Calculated properties

r2SCAN meta-GGA run on C on Si's site near the interface of SiO2 on the polar faces of 4H-SiC, 0.8 Å into the 4H-SiC from interface 1, the Si face, (0001), of 4H-SiC against SiO2 (remark: one site in one model; one charge is only metastable; the same calculation in HSE06 missed its lab check) finished: (-1/-2) charge transition level above the VBM of 4H-SiC = 2.61 eV